Task: estimate the hybrid DFT (HSE06) result for Mg on Si's site next to a vacancy of N in beta-Si3N4 (space group P63/m) (charge -2, spin 1/2, on the N site with 3 Si at a mean 1.73 Å, about Cs symmetry, nucleus: N with 3 Si at 1.72 to 1.78 Å, 4.5 Å from the atom with the most spin).
Answer: principal ¹⁴N hyperfine value (smallest in size) 33.0 MHz, principal ¹⁴N hyperfine value (middle in size) 33.4 MHz, principal ¹⁴N hyperfine value (largest in size) 44.9 MHz and core-polarization part of the isotropic ¹⁴N hyperfine coupling -3.26 MHz